First-principles data

Formula  Symmetry  Theory  Result
Ge3Se5  No. 59  DFT (r2SCAN)  total magnetic moment per atom 0.00 Bohr magnetons per atom
BiK3Te3(111)  No. 198  r2SCAN+rVV10  surface energy σ 0.34 J/m^2
CNTa2  No. 123  RPBE  DFT-RPBE adsorption energy E_ads of H -0.29 eV; OH adsorption energy (RPBE) -1.03 eV; difference in adsorption energy (H minus OH) calculated with the RPBE functional 0.74 eV
Be4N4Zr  No. 125  DFT (r2SCAN)  volumetric mass density 4.11 g/cc; energy above the convex hull of competing phases 170 meV/atom; cohesive energy Ec 5.65 eV/atom
BeGe4Sb2Ti3(001)  No. 129  DFT (r2SCAN)  surface energy σ 0.89 J/m^2
Cl3CsMg  No. 194  DD-r2SCANH with spin-orbit coupling  energy by which the lowest direct gap exceeds the band gap with the DD-r2SCANH functional 0.00 eV
AsGeSe  No. 52  HSE06+D3  calculated Eg 1.98 eV
AgBa2Bi  No. 225  HSE06 with spin-orbit coupling  calculated Eg 0.23 eV